Simulation summary

trigonal FeRh₃Zn₂(0001) (space group P3̄m1) | r²SCAN | electron work function: 4.6 eV
monoclinic CaGa₄(1 0 0) (space group C2/m) | r²SCAN | electron work function: 3.9 eV
CoBi3 (space group P21/c), (031) surface | r2SCAN+rVV10 | electron work function: 4.0 eV
Cr2SnO6 (space group P42/mnm), (110) surface | r²SCAN | electron work function: 6.3 eV